Crystal	System	Functional	Remark	Result
a-InGaZnO4 (cooling rate 270 K/ps)	O atom (bonded to 3 In and 1 Ga at 1.87 to 2.38 Å), undefected host, quenched structure no. 7	LAK on r2SCAN geometries	such values missed their lab check; a learned potential made the glass	¹⁷O QCC (C_Q) 2.73 MHz
a-Ga-Zn-O (cation ratio Ga:Zn = 1:5)	O atom (bonded to 4 Zn at 1.91 to 1.97 Å), undefected host, quenched structure no. 1	r2SCAN with semicore states	such values missed their lab check; a learned potential made the glass	¹⁷O QCC (C_Q) 0.93 MHz
amorphous indium gallium zinc oxide with an atomic ratio of In:Ga:Zn = 1:1:4	O atom (neighbours Zn at 1.91 Å (which has 4 O), Zn at 1.96 Å (4 O), Zn at 2.00 Å (4 O), Zn at 2.11 Å (4 O); 3.46 Å from the defect) at an O vacancy holding one H (charge +1; as H on metal; the missing O was bonded to 4 Zn; nearest metals Zn at 2.1 Å, Zn at 2.3 Å, Zn at 2.4 Å, Zn at 2.6 Å and Zn at 3.3 Å)	LAK on r2SCAN geometries	such values missed their lab check; a learned potential made the glass; includes a lasting rearrangement of the glass	¹⁷O QCC (C_Q) 1.81 MHz; electric-field-gradient (EFG) asymmetry η 0.22
amorphous indium gallium zinc oxide with an atomic ratio of In:Ga:Zn = 3:1:2	O atom (bonded to 1 In, 1 Ga and 2 Zn at 1.91 to 2.11 Å), undefected host, quenched structure no. 1	LAK on r2SCAN geometries	such values missed their lab check; a learned potential made the glass	¹⁷O QCC (C_Q) 1.56 MHz
a-In-Ga-O (cation ratio In:Ga = 1:2)	O atom (bonded to 1 In and 2 Ga; to 3 Ga without the defect; 3.78 Å from the defect) at an O vacancy (charge 0; the missing O was bonded to 4 Ga; nearest metals Ga at 1.8 Å, Ga at 2.1 Å, Ga at 2.3 Å, Ga at 2.3 Å and Ga at 3.2 Å)	LAK on r2SCAN geometries	such values missed their lab check; a learned potential made the glass	¹⁷O QCC (C_Q) 5.59 MHz
amorphous indium gallium zinc oxide with an atomic ratio of In:Ga:Zn = 2:1:1	O atom (bonded to 3 In; 3.23 Å from the defect) at an O vacancy (charge 0; the missing O was bonded to 1 In and 2 Ga; nearest metals In at 1.5 Å, Ga at 1.7 Å, Ga at 2.8 Å, Zn at 3.2 Å and Zn at 3.3 Å)	LAK on r2SCAN geometries	such values missed their lab check; a learned potential made the glass; the sign means little, as η is near 1	¹⁷O QCC (C_Q) 3.65 MHz
amorphous In-Ga-Zn oxide (In:Ga:Zn = 5:1:3)	O atom (bonded to 4 In; 2.78 Å from the defect) at interstitial H (charge -1; as a hydroxyl; nearest metals Ga at 2.4 Å, In at 2.4 Å, In at 2.7 Å, Ga at 2.9 Å and In at 2.9 Å)	LAK on r2SCAN geometries	such values missed their lab check; a learned potential made the glass; the structure isn't a minimum in HSE06; metals trap two of the electrons, and in HSE06 such forms are almost never as stable as charge +1; includes a lasting rearrangement of the glass	¹⁷O QCC (C_Q) -1.34 MHz
amorphous indium gallium zinc oxide with an atomic ratio of In:Ga:Zn = 3:1:1	O atom (bonded to 2 In, 1 Ga and 1 Zn at 1.89 to 2.39 Å), undefected host, quenched structure no. 1	HSE06 on r2SCAN geometries	such values missed their lab check; a learned potential made the glass	¹⁷O QCC (C_Q) -3.56 MHz